Calculated properties

## Nb (niobium metal) in Im-3m, Ag_Nb at the 1/2⟨111⟩ screw dislocation, b = 1/2⟨111⟩, ξ ∥ ⟨111⟩, defect repeated periodically every 8.5 Å along the line
RPBE on PBEsol geometries results
remark: the same calculation in r2SCAN missed its lab check in other metals; only the best place tried, as it's hardly bound or is repelled
dislocation binding energy E_b (E_b > 0 means attraction): -0.07 eV

## Si (elemental silicon) in Fd-3m, platinum replacing silicon at the Frank partial dislocation bordering an inserted extra plane, Burgers vector 1/3⟨111⟩, line along ⟨110⟩, fault plane (111), core structure: 5/7 ring, with every atom fourfold, one defect per 15.4 Å of line
HSE06 on r²SCAN geometries results
remark: the same calculation in r2SCAN missed its lab check
binding energy to the dislocation (positive = attractive) at a Fermi level 0.19 eV above the VBM: 1.33 eV
binding energy to the dislocation (positive = attractive) at a Fermi level 0.8 eV above the VBM: 1.67 eV